Computed values

c-indium sesquioxide, N at the O position, charge +2, spin 1/2, about C1 symmetry, nucleus: In with 5 O at 2.09 to 2.21 Å and 1 N at 2.32 Å, 2.32 Å from the atom with the most spin by r²SCAN on HSE06 geometries → e²Qq/h of ¹¹⁵In 261 MHz, Voronoi atomic spin population ρ 0.011 electrons
alpha-gallium(III) nitride, Cd–In complex (Cd_{Ga}–In_{Ga}), charge +1, spin 1, about C1 symmetry, nucleus: In with 4 N at 2.10 to 2.12 Å, part of the defect, 5.15 Å from the atom with the most spin by PBEsol on HSE06 geometries → e²Qq/h of ¹¹⁵In 65.3 MHz, Voronoi atomic spin population ρ 0.003 electrons